Computed values

Compound, Symmetry, System, Theory, Remark, Result
SSb2Sc3(11-20), P-3m1, 7.8 Å thick layer, DFT (PBEsol), -, work function 4.04 eV
FeLiO3(1 0 0), Pnna, 4.8 Å thick layer, PBEsol+DMFT, not the ground state, largest lasting moment of a d shell in the paramagnet 2.699 μB; largest instantaneous moment of a d shell 2.996 μB
Ge2Si(1 0 0), P2/m, "slab thickness 10.3 Å, H-passivated", r2SCAN meta-GGA, -, ionization potential 4.78 eV
CuGaIrPd, F-43m, -, DFT (PBEsol), -, density of states within about 0.2 eV of the Fermi level 0.356 states/eV per atom; mean Fermi velocity 5.598 10⁵ m/s; shear modulus (Hill average) 72.03 GPa; Young's modulus (Hill average) 194.9 GPa; elastic constant C11 268.3 GPa; elastic constant C12 196.4 GPa